Calculated properties

| formula | case | method | remark | result |
|---|---|---|---|---|
| clean Si(001)-2×1, with its top layer of Ge | reaction BH3(g) → BH2* + H* (dissociative adsorption) at the two atoms of one dimer (bare Ge and bare Ge), 2.36 nm² cell | r2SCAN+rVV10 | not checked against measurements | adsorption energy before reaction (negative if bound) -1.52 eV; reaction energy (from the separated reactants to the product) -1.50 eV |
| reaction 2 CoCp(CO)2(g) + SiCl4(g) + 3 H2(g) → Co2Si(s) + 2 CpH(g) + 4 CO(g) + 4 HCl(g) | - | r2SCAN+rVV10//rev-vdW-DF2 | this method missed its lab check, putting depositions too far uphill | electronic reaction energy 5.45 eV; reaction free energy with each gas at 1 bar (200 °C) 2.37 eV; reaction free energy with each gas at 1 bar (300 °C) 1.75 eV; reaction free energy with each gas at 1 bar (400 °C) 1.15 eV |
| reaction Rh(Cp)* + O* → Rh* + cyclo[CH(O)CHCHCHCH]* on Rh(111) | - | harmonic transition-state theory on r2SCAN+rVV10//rev-vdW-DF2 | the same calculation in rev-vdW-DF2 missed its lab check on barriers; the saddle is only one stage's, and another may be higher; DFT didn't follow the whole path; the slab's lower magnetic state isn't used | log10 of the forward rate constant in s⁻¹ (200 °C, per site at unit coverages) -11.6; log10 of the forward rate constant in s⁻¹ (300 °C, per site at unit coverages) -7.5; log10 of the forward rate constant in s⁻¹ (400 °C, per site at unit coverages) -4.6; log10 of the backward rate constant in s⁻¹ (300 °C, per site at unit coverages) 3.5 |
| TS(MoBr4 + H2 → MoH2Br4, gas-phase oxidative addition) | via the spin-singlet route | ωB97X-D3(BJ) | - | magnitude of the imaginary frequency 150 cm-1; total Hirshfeld charge on the first reactant's atoms 0.06 e |